With scalar-relativistic r2SCAN, we obtain for the He–Bi pair (neutral atoms, isolated) (most stable electronic state found) an energy of the HOMO with the atoms 0.35 Å apart of -5.93 eV, an energy of the HOMO with the atoms 0.4 Å apart of -5.87 eV, an energy of the HOMO with the atoms 0.45 Å apart of -5.86 eV, an energy of the HOMO with the atoms 0.5 Å apart of -5.85 eV, an energy of the HOMO with the atoms 0.6 Å apart of -5.78 eV and an energy of the HOMO with the atoms 0.7 Å apart of -5.55 eV.
With scalar-relativistic r2SCAN, we obtain for the Na–Rb pair (neutral atoms, isolated) (most stable electronic state found) an energy of the HOMO with the atoms 1.1 Å apart of -3.37 eV, an energy of the HOMO with the atoms 1.2 Å apart of -3.37 eV, an energy of the HOMO with the atoms 1.3 Å apart of -3.34 eV, an energy of the HOMO with the atoms 1.4 Å apart of -3.29 eV, an energy of the HOMO with the atoms 1.5 Å apart of -3.24 eV and an energy of the HOMO with the atoms 1.6 Å apart of -3.20 eV.
Calculations on an isolated pair of neutral Ne and Y atoms (lowest electronic state found) with scalar-relativistic r2SCAN yield an energy of the HOMO with the atoms 1.1 Å apart of -3.54 eV, an energy of the HOMO with the atoms 1.2 Å apart of -3.16 eV, an energy of the HOMO with the atoms 1.3 Å apart of -2.96 eV, an energy of the HOMO with the atoms 1.4 Å apart of -2.88 eV, an energy of the HOMO with the atoms 1.5 Å apart of -2.87 eV and an energy of the HOMO with the atoms 1.6 Å apart of -2.90 eV.
Calculations on the Fe–Ni pair (neutral atoms, isolated) (most stable electronic state found) with scalar-relativistic r2SCAN yield an energy of the HOMO with the atoms 0.25 Å apart of -6.55 eV, an energy of the HOMO with the atoms 0.3 Å apart of -4.15 eV, an energy of the HOMO with the atoms 0.35 Å apart of -3.00 eV, an energy of the HOMO with the atoms 0.4 Å apart of -5.24 eV, an energy of the HOMO with the atoms 0.45 Å apart of -5.22 eV and an energy of the HOMO with the atoms 0.5 Å apart of -4.94 eV.
With scalar-relativistic r2SCAN, we obtain for the H–Os pair (neutral atoms, isolated) (most stable electronic state found) an energy of the HOMO with the atoms 0.3 Å apart of -5.36 eV, an energy of the HOMO with the atoms 0.35 Å apart of -5.46 eV, an energy of the HOMO with the atoms 0.4 Å apart of -5.58 eV, an energy of the HOMO with the atoms 0.45 Å apart of -5.67 eV, an energy of the HOMO with the atoms 0.5 Å apart of -5.71 eV and an energy of the HOMO with the atoms 0.6 Å apart of -5.67 eV.
Calculations on the K–Ti pair (neutral atoms, isolated) (most stable electronic state found) with scalar-relativistic r2SCAN yield an energy of the HOMO with the atoms 1.8 Å apart of -2.97 eV, an energy of the HOMO with the atoms 2 Å apart of -3.01 eV, an energy of the HOMO with the atoms 2.2 Å apart of -3.00 eV, an energy of the HOMO with the atoms 2.4 Å apart of -2.97 eV, an energy of the HOMO with the atoms 2.6 Å apart of -2.76 eV and an energy of the HOMO with the atoms 2.8 Å apart of -2.57 eV.
With scalar-relativistic r2SCAN, we obtain for an isolated pair of neutral Sr and Ba atoms (lowest electronic state found) an energy of the HOMO with the atoms 3.75 Å apart of -2.65 eV.
With scalar-relativistic r2SCAN, we obtain for the Li–Pb pair (neutral atoms, isolated) (most stable electronic state found) an energy of the HOMO with the atoms 1.5 Å apart of -4.01 eV, an energy of the HOMO with the atoms 1.6 Å apart of -4.08 eV, an energy of the HOMO with the atoms 1.8 Å apart of -4.27 eV, an energy of the HOMO with the atoms 2 Å apart of -4.28 eV and an energy of the HOMO with the atoms 2.2 Å apart of -4.06 eV.
Calculations on the Al–Zn pair (neutral atoms, isolated) (most stable electronic state found) with scalar-relativistic r2SCAN yield an energy of the HOMO with the atoms 1.8 Å apart of -4.36 eV, an energy of the HOMO with the atoms 2 Å apart of -4.11 eV, an energy of the HOMO with the atoms 2.2 Å apart of -3.90 eV and an energy of the HOMO with the atoms 2.4 Å apart of -3.74 eV.
With scalar-relativistic r2SCAN, we obtain for the Cu–Sb pair (neutral atoms, isolated) (most stable electronic state found) an energy of the HOMO with the atoms 0.3 Å apart of -2.88 eV, an energy of the HOMO with the atoms 0.35 Å apart of -2.33 eV, an energy of the HOMO with the atoms 0.4 Å apart of -2.68 eV, an energy of the HOMO with the atoms 0.45 Å apart of -7.29 eV, an energy of the HOMO with the atoms 0.5 Å apart of -7.04 eV and an energy of the HOMO with the atoms 0.6 Å apart of -6.51 eV.
Calculations on the Be–Re pair (neutral atoms, isolated) (most stable electronic state found) with scalar-relativistic r2SCAN yield an energy of the HOMO with the atoms 1 Å apart of -3.55 eV, an energy of the HOMO with the atoms 1.1 Å apart of -4.53 eV, an energy of the HOMO with the atoms 1.2 Å apart of -5.33 eV, an energy of the HOMO with the atoms 1.3 Å apart of -5.63 eV, an energy of the HOMO with the atoms 1.4 Å apart of -5.45 eV and an energy of the HOMO with the atoms 1.5 Å apart of -5.23 eV.
Calculations on an isolated pair of neutral Na and Te atoms (lowest electronic state found) with scalar-relativistic r2SCAN yield an energy of the HOMO with the atoms 2.2 Å apart of -4.59 eV and an energy of the HOMO with the atoms 2.4 Å apart of -4.38 eV.
Calculations on the Co–Ge pair (neutral atoms, isolated) (most stable electronic state found) with scalar-relativistic r2SCAN yield an energy of the HOMO with the atoms 2 Å apart of -4.87 eV.
Calculations on the B–Ba pair (neutral atoms, isolated) (most stable electronic state found) with scalar-relativistic r2SCAN yield an energy of the HOMO with the atoms 0.45 Å apart of -1.59 eV, an energy of the HOMO with the atoms 0.5 Å apart of -2.17 eV, an energy of the HOMO with the atoms 0.6 Å apart of -2.32 eV, an energy of the HOMO with the atoms 0.7 Å apart of -2.78 eV, an energy of the HOMO with the atoms 0.8 Å apart of -3.67 eV and an energy of the HOMO with the atoms 0.9 Å apart of -3.87 eV.
Calculations on the H–Rb pair (neutral atoms, isolated) (most stable electronic state found) with scalar-relativistic r2SCAN yield an energy of the HOMO with the atoms 2 Å apart of -3.36 eV.
With scalar-relativistic r2SCAN, we obtain for an isolated pair of neutral In and Xe atoms (lowest electronic state found) an energy of the HOMO with the atoms 2.4 Å apart of -2.72 eV, an energy of the HOMO with the atoms 2.6 Å apart of -2.76 eV, an energy of the HOMO with the atoms 2.8 Å apart of -2.80 eV, an energy of the HOMO with the atoms 3 Å apart of -2.85 eV, an energy of the HOMO with the atoms 3.25 Å apart of -2.91 eV and an energy of the HOMO with the atoms 3.5 Å apart of -2.96 eV.